crystal	system	functional	remark	mean energy of the second-lowest minority-spin Mn d level in the conduction band (above the valence band edge) [eV]	bottom of the second-lowest minority-spin Mn d level in the conduction band (above the valence band edge) [eV]	top of the second-lowest minority-spin Mn d level in the conduction band (above the valence band edge) [eV]	filling of the second-lowest minority-spin Mn d level in the conduction band [%]	share on Mn of the second-lowest minority-spin Mn d level in the conduction band [%]
SnO2 (P42/mnm) with Mn on 4.17% of the Sn sites (1.1×10²¹ cm⁻³)	periodic array of neutral dopants, at the undoped r2SCAN lattice, no spin-orbit coupling	TASK on r2SCAN geometries	not checked against measurements	4.62	4.25	5.04	0.0	63